ZrCu$_2$Cl$_6$ (space group #162)
functional: HSE06+D3
computed minimum vertical gap between the valence and conduction bands: 2.71 eV
ρ$_{calc}$: 3.72 g/cm3

MoSCl (space group F-43m)
functional: HSE
computed minimum vertical gap between the valence and conduction bands: 1.86 eV